A neutral missing Hf atom (site 1 of 2) in hafnium copper gallium carbide Hf4CuGaC2 [#187] (32-atom cell) was studied in hybrid DFT (HSE06), where its density of electronic states g(E) within roughly 0.4 eV on either side of the Fermi level equals 0.414 states/eV per atom.
The (110) facet of Mg-Nb-Pt compound MgNbPt2 [#123] (10.1 Å film) was studied in MS-PBEl, where its workfunction equals 4.35 eV.
Within HISS, the (001) surface of ScBiO3 [P21/c] (7.5 Å film) is found to have a calculated Eg of 4.93 eV.
Within DFT (r2SCAN), As3Bi2Ga12In6Sb13 [#143] (far pair) is found to have a calculated HOMO-LUMO gap of 0.000 eV.
Within DFT (PBEsol), the (11-20) surface of InAu2Sb [R-3m] (4.2 Å film) is found to have a calculated Eg of 0.00 eV.
Within GFN1-xTB (tight binding), C2Ge2Si3Sn [#42] (remark: doubtful: it relaxed to a cell whose proportions differ from the given one's by over 8%) is found to have a calculated Eg of 0.00 eV.
Within DFT (PBEsol), Ba2HfZrO6 [Fm-3m] is found to have a volume of 14.4 Å3/atom.
A neutral missing Se atom (site 2 of 2) in ordered SrS0.2Se0.8 [#139] (30-atom cell, from the pure elements) was studied in DFT (r2SCAN), where its formation enthalpy equals 5.20 eV.
Within DFT (PBEsol), the (10-10) facet of Ti-Nb-Mo-Al compound TiNb2Mo4Al [#166] (6.5 Å film) is found to have a surface energy of 2.79 J/m2.
A neutral missing O atom in copper aluminate spinel (28-atom cell) was studied in N12, where its density of electronic states g(E) within roughly 0.4 eV on either side of the Fermi level equals 0.472 states/eV per atom, its spin polarisation in the vicinity of the Fermi level equals -54.29 %, its total magnetization of the cell equals 1.999 μ_B and its maximum atom-resolved spin moment equals 0.435 μ_B.
Ga4N3P [Pm] was studied in DFT (PBEsol), where its formation energy equals -0.38 eV atom⁻¹.
Within AM05, a Cl-for-B substitution in scandium manganese iron boride ScMnFeB2 [#119] (25% Cl) is found to have a density of electronic states g(E) within roughly 0.4 eV on either side of the Fermi level of 0.622 states/eV per atom, a spin polarisation in the vicinity of the Fermi level of -2.32 %, a total magnetization of the cell of 5.347 μ_B and a maximum atom-resolved spin moment of 1.562 μ_B.